Sb2 Si1 Ta4 in I4/mcm, No. 140 was studied in r²SCAN, where its calculated band gap including spin-orbit coupling equals 0.00 eV.

Within r²SCAN, LaHfNbN3 in P21/m is found to have a calculated band gap including spin-orbit coupling of 0.00 eV.

Within r²SCAN, B1 Pd3 Pt1 in Immm, No. 71 is found to have a calculated band gap including spin-orbit coupling of 0.00 eV.

Within r²SCAN, B4 Ga3 Pt9 in P$\bar{6}$2c, No. 190 is found to have a calculated band gap including spin-orbit coupling of 0.00 eV.

Within r²SCAN, Au4 Ca1 Sr1 Zn2 in R$\bar{3}$m, No. 166 is found to have a calculated band gap including spin-orbit coupling of 0.00 eV.

C1 Hf4 Te5 in C2/m, No. 12 was studied in HSE06, where its calculated band gap including spin-orbit coupling equals 0.00 eV.

Within r²SCAN, Ho5 Ir2 O12 in C2/m, No. 12 (remark: 4f levels left out) is found to have a calculated band gap including spin-orbit coupling of 0.00 eV.

Within HSE06, Au1 Ca2 Sb1 in Amm2, No. 38 is found to have a calculated band gap including spin-orbit coupling of 0.00 eV.

Hf4TiCu in P4/mmm was studied in r²SCAN, where its calculated band gap including spin-orbit coupling equals 0.00 eV.

Within r²SCAN, Cd1 Li4 Sn2 Zn1 in P$\bar{4}$m2, No. 115 is found to have a calculated band gap including spin-orbit coupling of 0.00 eV.

Within r²SCAN, C1 Hf1 In1 Ti1 in P$\bar{6}$m2, No. 187 is found to have a calculated band gap including spin-orbit coupling of 0.00 eV.

Rh2 Sc1 Sn2 in Pmmn, No. 59 was studied in r²SCAN, where its calculated band gap including spin-orbit coupling equals 0.00 eV.

Pd1 Pt1 V1 in Imm2, No. 44 was studied in r²SCAN, where its calculated band gap including spin-orbit coupling equals 0.00 eV.

Within r²SCAN, Nb2 Ta1 Ti1 in P4/mmm, No. 123 is found to have a calculated band gap including spin-orbit coupling of 0.00 eV.

Within r²SCAN, TaZnAl in Imma is found to have a calculated band gap including spin-orbit coupling of 0.00 eV.

AgGaSn in Cm was studied in r²SCAN, where its calculated band gap including spin-orbit coupling equals 0.00 eV.

CoPtP in P4/nmm was studied in HSE06, where its calculated band gap including spin-orbit coupling equals 0.00 eV.

Within HSE06, Au2 O1 Sr4 in I4/mmm, No. 139 is found to have a calculated band gap including spin-orbit coupling of 0.00 eV.

Within r²SCAN+rVV10, Ca1 Rh1 Sb2 in R3m, No. 160 is found to have a calculated band gap including spin-orbit coupling of 0.00 eV.

Within r²SCAN+rVV10, As1 Ba1 Bi1 in P2$_1$/m, No. 11 is found to have a calculated band gap including spin-orbit coupling of 0.00 eV.

Sr2BiGeS5 in Cmc21 was studied in HSE06, where its calculated band gap including spin-orbit coupling equals 0.00 eV.

Within r²SCAN, Mg2Au6Ga in P42/mnm is found to have a calculated band gap including spin-orbit coupling of 0.00 eV.

Mg4 Pd15 Ta1 in P4/mmm, No. 123 was studied in r²SCAN, where its calculated band gap including spin-orbit coupling equals 0.00 eV.

Within r²SCAN, Cu1 Nb6 Pt1 in Pm$\bar{3}$, No. 200 is found to have a calculated band gap including spin-orbit coupling of 0.00 eV.